Computed values

Q: What does PBE0-D3(BJ)/SMD//B3LYP-D4 give for the aqueous cleavage of the Ge-O bond of Ge(OH)F2-OSiH3 (a cluster model of SiGe's oxide) by HF with H3O⁺ (3 further explicit waters, etchant at 1 mol/L, its parts already together, associative path) (remark: this method missed its lab check)?
A: The ΔG_PC relative to isolated reactants (T = 25 °C) is -8.7 kJ mol⁻¹.

Task: estimate the r2SCAN result for GeNi (Pnma) (MnP-type structure, axes b < a < c, in tension along [001], other stresses relaxed).
Answer: effective elastic modulus of the slowest sound wave at tensile strain ε = 8.1% 8.0 GPa

Task: estimate the HSE06 result for N replacing O near the interface of an amorphous HfO2 layer on amorphous InGa3Zn2O8 (1.9 Å into the amorphous HfO2 from interface 1, at a site bonded to 3 Hf + 1 Zn) (remark: one site in one model; shallow levels aren't counted; includes a wider rearrangement of the stack; a more oxidized form may be more stable).
Answer: energetically favored charge state with the Fermi level at the top of the valence band of amorphous InGa3Zn2O8 5 e and defect charge state with the Fermi level at the conduction band edge of amorphous InGa3Zn2O8 -1 e

Task: estimate the HSE06-D3(BJ)//r²SCAN+rVV10 result for the reaction Al* + 3 F* + 3 H(Me2amd)(g) → Al vacancy + Al(Me2amd)3(g) + 3 HF(g) (Me2amd = N,N'-dimethylacetamidinate) at a top Al atom (originally bonded to 6 F) on six-coordinate site of α-AlF3(01-12) (1.92 nm² cell) (remark: r2SCAN+rVV10 missed its lab check on which materials etch).
Answer: overall energy of reaction per atom etched 6.03 eV